Simulation summary

Compound, Symmetry, Case, lab value, Theory, Remark, Result
Nb2MoCo, P4/mmm, +1.2% uniaxial strain along [001], -, DFT-LDA, -, net magnetization 0.0 μB per atom
C₅H₃ClN₂O₂, #1, -, -, DFT-LDA, -, theoretical energy band gap 2.2 eV
Hf2VPt, Fm-3m, -, -, AM05+SOC, -, density of states N(E) averaged over approximately E_F ± 0.2 eV 1.014 states/eV per atom; max. atomic spin moment m_s 0.969 μB; largest magnitude of the atomic orbital moment μ_L 0.030 μB
CoYSi, #129, -, -, DFT (r2SCAN), -, formation enthalpy -0.7 eV/atom
chalcopyrite MgSiN₂, -, -, -, DFT (r2SCAN), -, mean atomic volume 11 Å^3/atom
LiBC₄As₄, #215, -, -, DFT-LDA, doubtful: it includes the strain energy of another functional's geometry, formation enthalpy 1.3 eV/atom
cadmoselite (CdSe), -, -, "band gap = 1.74 eV (α, 298 K)", M05-2X, -, theoretical lowest direct band-gap energy E_dir 3.838 eV
Al₂ZnSeS₃, #8, -, -, r²SCAN+D3(BJ), doubtful: it includes the strain energy of another functional's geometry, formation enthalpy -1.2 eV/atom
SrMg3S4, Cmmm, -, -, mBJ, -, directional harmonic mean hole mass ⟨1/m_h*⟩⁻¹ 0.694 m_0
Ba2P, I4/mmm, -, -, DFT (PBEsol), -, formation enthalpy -0.8 eV/atom
BaPb2S3, P-3m1, -, -, PET-OMat-S (machine-learned potential), -, lowest zone-center optical phonon frequency (negative if imaginary) 30.69 cm-1
WTa₄, #166, -1.5% [112̄0] uniaxial strain, -, hybrid DFT (HSE06), -, lowest zone-center optical phonon frequency (negative if imaginary) 127.7 cm-1
Ag2CdGeO4, I-4, -, -, DFT (PBEsol), -, density of states N(E) averaged over approximately E_F ± 0.2 eV 0.287 states/eV per atom
FeVP, #194, -, -, PET-OMat-S (machine-learned potential), -, mean atomic volume 11 Å^3/atom
LuScN2, C2/m, -, -, HISS, -, mean atomic volume 12 Å^3/atom
In₂CdS₄, #111, -, "In2CdS4 (spinel, Fd-3m): highest zone-centre phonon = 374 cm⁻¹ (76 K, A1g, Raman)", N12, without LO-TO splitting, highest phonon wavenumber at q = 0 (without LO–TO splitting) 323 cm-1